Crystal  Case  Functional  Remark  log10(p_vap/Pa) at 25 °C  log10(p_vap/Pa) at 100 °C  log10(p_vap/Pa) at 150 °C  log10(p_vap/Pa) at 200 °C  T_subl at p_sat = 1 Torr [K]
solid Cr(C10H14O)(CO)3 (C10H14O has SMILES CCOCCc1ccccc1)  molecular solid, space group: P21/c, formula units per primitive cell: 4  r2SCAN+rVV10//rev-vdW-DF2  the same calculation in rev-vdW-DF2 missed its lab check on differences between like compounds; melting and decomposition are ignored  -5.6  -1.1  1.1  2.7  454